The As–Mg complex (As_Si–Mg_Si) in 4H-carborundum (ground-state structure at each charge state q) was studied in HSE06 (remark: not checked against measurements), where its defect relaxation volume in charge state +1 at EF = E_VBM equals 9.3 Å^3, its relaxation volume for q = +1, EF at the CBM equals 9.7 Å^3, its dΔE_f/dε for (001) in-plane biaxial strain (positive in tension), q = +1, εF = 0 at the VBM equals -232 meV/%, its minimum ∂E_form/∂ε over orientations, uniaxial tension along [100] with lateral relaxation, charge state +1, Fermi level at Ev equals -93 meV/% and its max. dE_f/dε over orientations (uniaxial stress ∥ [100], tensile ε > 0, q = +1, EF = E_VBM) equals -89 meV/%.